Calculated properties

Q: What does MACE-MPA-0 (machine-learned potential) give for the neutral lanthanum vacancy in La2CuZnSi2 (space group P-6m2, hexagonal) (24-atom simulation cell, with respect to the elemental phases)?
A: The E_f is 3.6 eV.

Q: What does DFT (PBEsol) give for RhCo7 (space group P-6m2, hexagonal)?
A: The electronic DOS in a window of about ±0.4 eV centered on the Fermi energy is 1.103 states/eV per atom, the spin polarization near EF is -28.05 % and the largest local spin magnetic moment μ_spin is 1.743 μB.

Task: estimate the BEEF-vdW result for YZnNiGe2(1 0 0) (space group I-4m2, tetragonal) (thickness t = 8.0 Å).
Answer: electronic DOS in a window of about ±0.2 eV centered on the Fermi energy 0.528 states/eV per atom

Task: estimate the DFT (PBEsol) result for AgPS (space group Pnma, orthorhombic).
Answer: electronic DOS in a window of about ±0.4 eV centered on the Fermi energy 0.069 states/eV per atom